Computed values

MACE-MPA-0 (machine-learned potential) predicts that ScAl2BP4 (Imm2) has a bulk modulus B0 of 65 GPa.
MACE-MPA-0 (machine-learned potential) predicts that CdNi5 (P-62m) has a bulk modulus B0 of 126 GPa.